## trigonal Ti2Mo2S5Se3 [P3m1], sheared by +1.12% between the [11-20] and [1-100] axes
DFT-LDA results
mean density of states in a window of roughly ±0.4 eV centred on EF: 0.294 states/eV per atom
E_strain: 0.420 meV per atom
shear stress: 0.630 GPa

## rhombohedral In2Al2P3As [R3m], uniaxial [0001] strain of +2%
DFT (PBEsol) results
remark: without LO-TO splitting
highest phonon wavenumber at q = 0 (without LO–TO splitting): 424 cm-1

## tetragonal HfZrN2O [I4mm]
DFT (PBEsol) results
K0: 161 GPa

## rhombohedral CaMgBiBr [R-3m], with the lattice vectors of CaMgBiI
rVV10 results
remark: without LO-TO splitting
highest phonon wavenumber at q = 0 (without LO–TO splitting): 228 cm-1